Simulation summary

1. Gd2(CN2)NBr [Cmmm]: Meep, on r2SCAN with the gap of HSE06 wire-grid extinction ratio at 248 nm 18.0 dB, wire-grid transmittance at 248 nm 55 %
2. Cu2GaO2(BO3) ludwigite: Meep, on r2SCAN+U with the gap of HSE06 wire-grid extinction ratio at 248 nm 7.0 dB, wire-grid transmittance at 248 nm 75 %
3. V7Ge [Im-3m, cubic]: Meep, on r2SCAN wire-grid extinction ratio at 248 nm 29.8 dB, wire-grid transmittance at 248 nm 54 %
4. alpha-iron: Meep, on r2SCAN wire-grid extinction ratio at 248 nm 21.2 dB, wire-grid transmittance at 248 nm 51 %
5. Sc8As4S3 [C2/m, monoclinic], gap: HSE06, wavelength: 248, period: 100, width: 30, height: 150: an index that was given by hand (remark: with an index that was given by hand) wire-grid extinction ratio at 248 nm 26.3 dB, film's refractive index n at 248 nm 2.08, film's extinction coefficient k at 248 nm 1.56
6. In7Pb2 [P-31m]: Meep, on r2SCAN wire-grid extinction ratio at 248 nm 14.0 dB, wire-grid transmittance at 248 nm 50 %
7. PbSnTe2 [P4/mmm, tetragonal]: Meep, on r2SCAN+rVV10 with the gap of HSE06 wire-grid extinction ratio at 248 nm 10.5 dB, wire-grid transmittance at 248 nm 41 %
8. GaRh2V3O12 [P-1, triclinic]: Meep, on r2SCAN+U with the gap of HSE06 wire-grid extinction ratio at 248 nm 14.9 dB, wire-grid transmittance at 248 nm 60 %
9. TmCoC [P42/mmc]: Meep, on r2SCAN+rVV10 wire-grid extinction ratio at 248 nm 17.8 dB, wire-grid transmittance at 248 nm 44 %
10. Gd2Mo4O15 [P-1]: Meep, on r2SCAN with the gap of HSE06 wire-grid extinction ratio at 248 nm 8.2 dB, wire-grid transmittance at 248 nm 75 %
11. AgAu4In [C2/m]: Meep, on r2SCAN wire-grid extinction ratio at 248 nm 15.8 dB, wire-grid transmittance at 248 nm 40 %
12. Ga7Pb2 [P-31m, trigonal]: Meep, on r2SCAN wire-grid extinction ratio at 248 nm 18.2 dB, wire-grid transmittance at 248 nm 63 %
13. Ti2Bi [I4/mmm, tetragonal]: Meep, on r2SCAN wire-grid extinction ratio at 248 nm 32.0 dB, wire-grid transmittance at 248 nm 49 %
14. ZnNi2O4 [I41/a, tetragonal], gap: own, wavelength: 248, period: 100, width: 30, height: 150: Meep, on r2SCAN with the gap of VASP's r2SCAN wire-grid extinction ratio at 248 nm 22.7 dB, wire-grid transmittance at 248 nm 45 %
15. Tb2Ni2Zn [Immm, orthorhombic]: Meep, on r2SCAN wire-grid extinction ratio at 248 nm 18.4 dB, wire-grid transmittance at 248 nm 43 %
16. Cu2Mg(PO4)2 [P1, triclinic]: Meep, on r2SCAN+U with the gap of HSE06 wire-grid extinction ratio at 248 nm 4.6 dB, wire-grid transmittance at 248 nm 71 %